Calculated properties

orthorhombic Hg1 S2 Te1 Zn2 [Imm2] by DFT-r2SCAN (remark: without LO-TO splitting) → highest zone-center phonon 287 cm⁻¹
AlBP2 [P-4m2], +1% biaxial strain in the (001) plane by DFT-PBEsol (remark: without LO-TO splitting) → highest zone-center phonon 657 cm⁻¹